formula  space group  functional  result
Nb₃Co₃Ni₁₇P₆  R3m  r²SCAN  mass per unit volume 8.25 g/cm3; energy above the convex hull of competing phases 42 meV atom⁻¹; E_coh 5.02 eV atom⁻¹; density of states at the Fermi energy 0.48 per eV per atom
Zr₄PdP  P4/mcc  r²SCAN  calculated electronic band gap 0.00 eV
RhPdPb₄  I422  r²SCAN  cell volume per atom 22.9 Å^3/atom
Sr3PbN  Pm-3m  r²SCAN  width of the transparency window above the lowest plasmon 0.00 eV; width of the energy window where the principal components of Re ε differ in sign 0.00 eV; CIELAB chroma C*ab 16; color coordinate L* 51; CIELAB a* -6; b* (yellowness/blueness) -15